According to MACE-MPA-0 (machine-learned potential), Hf substituting for Fe (Hf_Fe) (site 2 of 2) in FeSi2 (Cmce, orthorhombic) (sublattice concentration 1/16) has a substitution energy of 2.3 eV.

At the r2SCAN meta-GGA level, Cd substituting for Pd (13-fold site) in Pd6Al5 (C2/m) (1 in 18) (remark: doubtful: a label or description may not fit the structure that was computed) shows a substitution energy of 1.0 eV.